Computed values

| Compound | Space group | Case | Theory | Remark | Result |
|---|---|---|---|---|---|
| cubic yttria | Ia-3 | interstitial lanthanum (La_{i}) diffusion, path: the lowest for long-range travel, charge +3 | DFT-PBEsol | not checked against measurements | lowest principal value of the saddle's elastic dipole less the ground state's orientation average (positive if it expands the crystal) -0.2 eV; middle principal value of the saddle's elastic dipole less the ground state's orientation average (positive if it expands the crystal) 7.8 eV; highest principal value of the saddle's elastic dipole less the ground state's orientation average (positive if it expands the crystal) 11.1 eV |
| beta-gallium(III) oxide | C2/m | rhenium incorporated on the gallium sublattice (Re_{Ga}), charge +1, spin 3/2, on the Ga site with 6 O at a mean 2.00 Å, about Cs symmetry, nucleus: O with 2 Ga at 1.86 to 1.98 Å and 1 Re at 2.00 Å, 2.0 Å from the atom with the most spin, mean of 2 alike | PBEsol on HSE06 geometries | - | isotropic ¹⁷O hyperfine coupling a -1.43 MHz; axial ¹⁷O hyperfine coupling b (A∥ = a + 2b) -3.61 MHz; quadrupole coupling eQVzz/h of ¹⁷O 4.78 MHz; net spin on the atom (in its Voronoi cell) 0.136 electrons |
| reaction Ti(CH3)2Cp2* → Ti(CH2)(CH3)Cp2* + H* on Si-terminated C54-TiSi2(111) precovered with 8.8 Cl per nm² | - | 1.82 nm² cell | harmonic transition-state theory on optB88-vdW//rev-vdW-DF2 | the same calculation in rev-vdW-DF2 missed its lab check on clean surfaces' barriers; the barrier may be far too high, as the path may not begin at the reactant's lowest pose; the surface itself rearranges; counts from the reactant's rearranged layer; the top may be too high, as its layer is in a higher form than the reactant's; may include a further rebuilding of the surface; only an estimate, as no saddle converged; may be too fast, as any rise to the separated fragments isn't counted | log10 of the reaction probability per collision from the gas (300 °C, if the layer doesn't block it) -22.7 |
| Nb4N3 | I4/mmm | B migration by the interstitial mechanism, on the way B takes a site of N and pushes that atom out, in the fastest direction, within the (001) plane, under 1 bar each of B2H6 and H2, as if the solution stayed dilute and no compound formed | r2SCAN + harmonic transition-state theory | not checked against measurements; a lower path may have been missed; beyond the dilute limit, so only a formal value | log10 of the permeability in atoms/(m s) (100 °C) -21.0; log10 of the permeability in atoms/(m s) (400 °C) 0.8; log10 of the permeability in atoms/(m s) (800 °C) 11.0 |
| interstitial O in non-crystalline In-Zn oxide of metal ratio In:Zn = 2:1 | - | mean over sites, Fermi level at the conduction band minimum, against ½O2 | HSE06 (relaxed in HSE06) | a learned potential made the glass; not checked against measurements, and a related check on crystals missed | formation energy (charge -2) -0.52 eV |
| one Br atom on free-standing pristine graphene | - | - | transition-state theory on RPBE-D3(0) on r2SCAN+rVV10 geometries | not checked against measurements; bonds of the sheet break open; the atom probably desorbs more easily than it passes; rough, by a factor of ten or more; no tunnelling | log10 of the rate of crossing the barrier through the sheet in s⁻¹ (from where it lands, 25 °C) -222.5; log10 of the rate of crossing the barrier through the sheet in s⁻¹ (from where it lands, 400 °C) -92.3 |
| orthorhombic ZrSi (zirconium monosilicide) | Cmcm | carbon interstitial complexed with a missing zirconium atom (C_{i}–V_{Zr}) | DFT-r2SCAN | not checked against measurements | formation energy relative to that of C's most stable site (extreme Zr-rich limit, where a native defect costs no energy) 6.21 eV; formation energy relative to that of C's most stable site (extreme Si-rich limit, where a native defect costs no energy) 0.31 eV; formation energy relative to that of C's most stable site (chemical potentials midway between their two extremes) 2.32 eV |
| bare GaN(10-10) surface | - | N atom (in C6H16NSi; bonded to 2 C and Si, and to Ga of the surface) of reacted SiH3(NiPr2) (split into C6H16NSi (on Ga and N) and H (on Ga)), coverage 1.01 per nm² | r2SCAN on r2SCAN+rVV10 geometries | other products may be lower | Bader charge of N (ground state) -1.42 e; Bader charge of N (with the core hole, counting its charge) -1.28 e; adsorbate's gain of Bader electrons with the core hole (which overstates the charge transfer) 0.26 |
| (100) germanium substrate, originally bare with buckled dimers in a p(2×2) pattern, that has taken up 3.1 × 10¹⁴ F atoms cm⁻² | - | recoil ejection of F from the surface, kick along the outward normal to the F atom, which has 1 F-Ge bond to the surface and is outermost, 1.28 nm² cell at 0 K | RPBE on r2SCAN geometries | the same calculation in r2SCAN missed its lab check on differences between elements' cohesive energies | frozen-atom removal energy (to take neutral F far away with every atom frozen) 4.55 eV |
| bare amorphous InGaZnO4 | - | etch step NF3(g) → F (on 2 Zn) + NF2 (on 1 O) (NF3 breaking its N-F bond), 1.16 nm² cell | r2SCAN+rVV10 | one patch of a glass that a learned potential made | highest occupied level of the slab (before the step, relative to vacuum) -7.24 eV; lowest unoccupied level of the slab (before the step, relative to vacuum) -5.32 eV; change in the cell's outward dipole (at the transition state, from the surface before the step) 0.23 e Å |
| the aqueous cleavage of the Ge-Si bond of Ge(SiH3)(OH)F-SiH3 (a cluster model of SiGe) by OH⁻ | - | 3 further explicit waters, etchant at 1 mol/L, associative path | PBE0-D3(BJ)/SMD//B3LYP-D4 | this method missed its lab check; ωB97M-V's barriers for Ge and SiGe are far above those from measured etch rates | Gibbs energy barrier at 25 °C (largest rise from the reactants or any minimum reached first) 80.5 kJ/mol; log10 of the Eyring rate per bond in s⁻¹ (25 °C, 1 mol/L of etchant) -1.3 |
| gaseous Co(vtms)(NO) | - | name: nitrosyl(vinyltrimethylsilane)cobalt | ωB97M-V//ωB97X-D3(BJ) | not checked against measurements; spin-contaminated; a ground state's spin is unsure | adiabatic ionization energy 6.45 eV |
| clean (0001) surface of β-Si3N4 | - | O atom (bonded to C, and to Si of the surface; O-C 1.34 Å, O-surface Si 1.65 Å) of intact adsorbed dicobalt hexacarbonyl tert-butylacetylene, coverage 0.67 per nm² | PBEsol ΔSCF on r2SCAN+rVV10 geometries | not checked against measurements; the surface is metastable, as it has a lower form; partly dissociated, with a bond stretched by over 18%; at best metastable, as a reacted form is lower; a bond of the surface opens | core-level O 1s binding-energy shift (relative to O bonded to C in gaseous CCTBA) -1.13 eV |
| SiF3CH3/Pt(111) adsorption system | - | - | optB88-vdW//rev-vdW-DF2 | the same calculation in rev-vdW-DF2 missed its lab check | adsorption energy (negative if bound) -0.41 eV; formation energy (against CH4(g), SiH4(g), HF(g) and H2(g)) -4.43 eV |
| the reaction Sc(Me-amd)Cp2* → Sc(cyclo[CCHCHCHCH])(Me-amd)(Cp)* + H* on Sc/Si-terminated ScSi(010) (axes c < a < b) | - | Me-amd: N,N'-dimethylacetamidinate | optB88-vdW//rev-vdW-DF2 | this method puts whole depositions too far uphill; an adsorbate's ring lies on the surface, and has nearly left its metal | reaction energy (each species adsorbed separately) -0.29 eV |
| amorphous Ga-Zn oxide (Ga:Zn = 1:5) | - | O atom (neighbours Ga at 1.85 Å (which has 4 O), Zn at 1.91 Å (3 O), Zn at 1.99 Å (4 O); 3.46 Å from the defect) at an O vacancy holding one H (charge 0; as H on metal; the missing O was bonded to 4 Zn; nearest metals Zn at 1.9 Å, Zn at 1.9 Å, Zn at 2.2 Å, Zn at 2.7 Å and Zn at 2.9 Å) | DFT-r2SCAN | a learned potential made the glass; it may ionize in a larger cell; this form is never the stable one in HSE06 | net s spin on the atom (in its PAW sphere) 0.009 electrons; net p spin on the atom (in its PAW sphere) 0.072 electrons |
| BaF2 | Fm-3m | fluorite-type structure, in tension along [100], other stresses relaxed | DFT-PBEsol | the same calculation in r2SCAN missed its lab check; in r2SCAN an instability sets in before the peak | ideal tensile strength (first peak of the true stress) 29.4 GPa |
| In2O3 in the amorphous phase | - | 12 non-hydroxyl O atoms (those within 4 Å of the defect) at interstitial H (charge +1; as a hydroxyl; nearest metals In at 2.6 Å, In at 2.6 Å, In at 2.6 Å, In at 2.7 Å and In at 2.8 Å) | DFT-r2SCAN | not checked against measurements; a learned potential made the glass; without the cell's charged background, about 0.2 eV higher per unit of positive charge | mean initial-state O 1s binding-energy shift (relative to the same atoms without the defect) 0.12 eV |
| reaction MoBr4* + Si* → MoBr3* + SiBr* on Si-terminated Mo5Si3(110) | - | - | harmonic transition-state theory on RPBE//rev-vdW-DF2 | only an estimate, as no saddle converged | log10 of the backward rate constant in s⁻¹ (300 °C, per site at unit coverages) -2.8 |
| amorphous In-Ga-Zn oxide (In:Ga:Zn = 10:1:1) | - | O atom (bonded to 3 In and 1 Zn; 2.78 Å from the defect) at an O vacancy (charge +2; the missing O was bonded to 2 In and 1 Zn; nearest metals Zn at 1.7 Å, In at 2.5 Å, In at 2.6 Å, In at 3.4 Å and In at 3.5 Å) | DFT-r2SCAN | not checked against measurements; a learned potential made the glass; without the cell's charged background, about 0.2 eV higher per unit of positive charge; with the core hole its sign may differ | initial-state O 1s binding-energy shift (relative to its element's mean in the defect-free film) 0.31 eV; initial-state O 1s binding-energy shift (relative to the same atom without the defect) 0.26 eV |
| N on O's site near the interface of amorphous HfO2 on amorphous InGaZn4O7 | - | 0.7 Å into the amorphous HfO2 from interface 2, at a site bonded to 3 Hf | TASK | one site in one model; includes a wider rearrangement of the stack; not converged with the cell's size; its depth differs with its charge; the same calculation in HSE06 missed its lab check | effective correlation energy U (charge +2) -0.92 eV |
| Sn-O scission by HCl(aq) in Sn(CH3)(OH)2-OSn(OH)2CH3 (Sn-oxo resist cluster model) | - | 3 further explicit waters, etchant at 1 mol/L, its parts already together, an alternative to the lowest path found, a path on which the metal first binds the new group | ωB97M-V/SMD//B3LYP-D4 | this method missed its lab check; the vibrations don't confirm a saddle; the metal has fewer neighbors than in many solids, so may react far more easily than its film; the metal may hold too few waters; ωB97M-V's barriers on metals are below measured ones; forms with a further bridge, which can be much lower, were left out | Gibbs energy barrier at 25 °C (largest rise from the reactants or any minimum reached first) 23.6 kJ/mol |
| [Co(C2O4)2(H2O)2]⁻ anion in water | - | octahedral, singlet, ligand bound by 4 carboxyl O; ligand, in any protonation state: oxalate | ωB97M-V/SMD//B3LYP-D4 with 12 explicit outer waters | - | total intrinsic atomic orbital charge on the outer waters 0.07 e |
| bare RuAl(110) surface | - | C atom (bonded to H and 2 C, and to Al and Ru of the surface; one of 2 alike) of intact adsorbed (benzene)(1,3-cyclohexadiene)ruthenium, coverage 1.00 per nm² | r2SCAN ΔSCF on r2SCAN+rVV10 geometries | not checked against measurements; partly dissociated, with a bond stretched by over 18%; at best metastable, as a reacted form is lower | core-level C 1s binding-energy shift (relative to C bonded to H, 2 C and Ru in gaseous Ru(C6H6)(chd), a mean over 6 such atoms, after adding the adsorbate-free surface's work function) -1.06 eV; initial-state part of the C 1s shift (relative to C bonded to H, 2 C and Ru in gaseous Ru(C6H6)(chd), a mean over 6 such atoms, after adding the adsorbate-free surface's work function) 1.35 eV; final-state (screening) part of the C 1s shift (relative to C bonded to H, 2 C and Ru in gaseous Ru(C6H6)(chd), a mean over 6 such atoms, after adding the adsorbate-free surface's work function) -2.41 eV |
| layered hexagonal (held flat) AlN with Ca on 16.7% of the cation sites and Hf on 16.7% of the cation sites | - | clamped to the wurtzite phase's (0001) plane at +1% biaxial strain, one quasi-random Al32Ca8Hf8N48 cell | DFT-PBEsol | not checked against measurements | energy relative to the wurtzite film 214.3 meV per formula unit |
| bare TiN(100) surface | - | ordered monolayer of the carboxylic acid C7H5F9O2 (R-COOH → RCOO* + ½ H2, R = 1H,1H,2H,2H-perfluorohexyl), 2.8 molecules per nm², 1 per cell | optB88-vdW on rev-vdW-DF2 geometries | not checked against measurements; noisy by about 0.05 eV | work function of the uncoated surface 3.20 eV |
| hydroxylated rutile SnO2(110), 4.7 OH_t and 4.7 OH_b per nm² | - | adsorbed product of the step O-ZnEt* + H2O → O-Zn(OH)* + C2H6 (earlier: ZnEt2 binds at O-H and loses Et as C2H6), coverage 0.78 per nm² | r2SCAN on r2SCAN+rVV10 geometries | the product may have lower forms | shift of the vacuum level by the adsorbate (relative to the adsorbate-free surface) 0.14 eV |
| cubic Mo3Si (trimolybdenum silicide) | Pm-3n | iridium incorporated on the molybdenum sublattice (Ir_{Mo}), rich limits set by the pure elements or spontaneous vacancies, ignoring other compounds | RPBE on r2SCAN geometries | not checked against measurements | solution energy (Mo-rich, Ir from bulk Ir) 0.81 eV; solution energy (Si-rich, Ir from bulk Ir) 0.40 eV |
| tetragonal BaTiO3 (BTO) | P4mm | (110)-oriented surface, tetragonal perovskite structure, 16.8 Å slab, relaxed in the 1×1 cell, a cut that shares one atomic plane's atoms between the two sides, with O outermost on both sides, for the Ba atom 0.98 Å below the outermost atom | DFT-r2SCAN | in r2SCAN the structure is unstable, or nearly so, even before it's strained; may depend on the slab's thickness | outward displacement from the bulk site 0.17 Å; lateral displacement from the bulk site 0.09 Å; Bader charge 1.60 e; shortest Ba-O distance 2.62 Å |
| Ru monomer at an A step (square microfacet) on Re(0001) | - | - | r2SCAN+rVV10 | - | distance to the nearest Re atom (at the step's foot) 2.50 Å; Bader charge (at the step's foot) -0.30 e; magnitude of its Hirshfeld spin moment (at the step's foot) 0.00 μB |
| polar orthorhombic (Pca21) ZrO2 with Y on 3.12% of the cation sites and Cl on 1.56% of the anion sites | - | stress-free, one quasi-random Zr31YO63Cl cell, single domain, axis 1 the long one and 3 along the polarization as counted from fluorite | r2SCAN+rVV10 | not checked against measurements | piezoelectric constant e33 -1.69 C/m²; piezoelectric constant e31 -1.71 C/m²; piezoelectric constant e32 -1.90 C/m²; piezoelectric constant e15 -0.28 C/m²; piezoelectric constant e24 0.68 C/m² |
| 1,3-CHD/Rh(100) | - | 1.82 nm² cell, chd: 1,3-cyclohexadiene | optB88-vdW//rev-vdW-DF2 | not checked against measurements; at best metastable in rev-vdW-DF2 | mean adsorption energy per adsorbate (negative if bound) (1.1 per nm²) -2.58 eV |